DFT results

According to PBEsol, O on the F site in tetragonal magnesium fluoride (12.5% O substitution) has a total spin magnetic moment of the cell of 1 μB and a largest single-site spin moment (m_max) of 0.782 μB.
According to HLE16, P on the Se site in CsNa2SbSe4 (I-42m) (1 of 16 replaced) has a total spin magnetic moment of the cell of 0.998 μB and a largest single-site spin moment (m_max) of 0.466 μB.
At the r2SCAN level, In on the vanadium site in yttrium vanadium oxide Y2VO5 (C2/c) (1 of 4 replaced) shows a total spin magnetic moment of the cell of 2 μB and a largest single-site spin moment (m_max) of 0.756 μB.
At the PBEsol level, As on the Se site in Bi2S2Se (Immm) (20% As substitution) shows a total spin magnetic moment of the cell of 0.999 μB and a largest single-site spin moment (m_max) of 0.265 μB.
According to PBEsol, a neutral Mn vacancy in Mg3MnN3 (P3) (42-atom cell) (remark: doubtful) has a total spin magnetic moment of the cell of 3 μB and a largest single-site spin moment (m_max) of 1.543 μB.
According to BEEF-vdW, Mn on the Co site in lanthanum cobalt carbide LaCoC2 (Cc) (1 of 8 replaced) has a total spin magnetic moment of the cell of 1.999 μB and a largest single-site spin moment (m_max) of 2.018 μB.
According to PBEsol, a neutral Na monovacancy in sodium magnesium aluminum sulfide NaMg2AlS4 (I-42m) (64-atom simulation cell) has a total spin magnetic moment of the cell of 1 μB and a largest single-site spin moment (m_max) of 0.121 μB.
At the TM level, a neutral P monovacancy (site 1 of 3) in Ga6N2P3As (P3m1) (36-atom simulation cell) (remark: doubtful) shows a total spin magnetic moment of the cell of 1.056 μB.
At the rVV10 level, a neutral Sc monovacancy (site 1 of 2) in Sc2BiSbTe6 (Cm) (30-atom simulation cell) (remark: doubtful) shows a total spin magnetic moment of the cell of 0.315 μB and a largest single-site spin moment (m_max) of 0.064 μB.
At the PBEsol level, As substituting for S (site 4 of 5) in MgZn5S5Se (R3m) (1 in 20) (remark: doubtful: the moment doesn't fit the electron count, so bands are partly filled on this k-mesh) shows a total spin magnetic moment of the cell of 0.778 μB and a largest single-site spin moment (m_max) of 0.283 μB.
At the vdW-DF level, Mn on the Cd site in cinnabar-type cadmium telluride (1 of 12 replaced) shows a total spin magnetic moment of the cell of 5 μB and a largest single-site spin moment (m_max) of 4.407 μB.
According to r²SCAN+rVV10, Lu substituting for Hf in HfSi2C3 (Imm2) (1 in 9) has a total spin magnetic moment of the cell of 0.999 μB and a largest single-site spin moment (m_max) of 0.187 μB.